Simulation summary

Sr3Cr4O7 (I4/mmm) was studied in r2SCAN+U, where its volume equals 14 Å³/atom.
Mn2HfSb (I4/mmm) was studied in r2SCAN, where its volume equals 19 Å³/atom.